## C on Si's site near the interface of nitrided SiO2 on the polar faces of 4H-SiC, 3.2 Å into the 4H-SiC from interface 1, the Si face, (0001), of 4H-SiC against nitrided SiO2, at a site bonded to 4 C
HSE06 results
remark: one site in one model; this method missed its lab check; includes rebonding
ε_vert(+1 → 0) − E_VBM of 4H-SiC: 1.29 eV
energy gained by relaxing the defect in charge state 0 from the geometry of charge state +1: 0.78 eV
ΔQ (+1/0): 4.8 amu^½ Å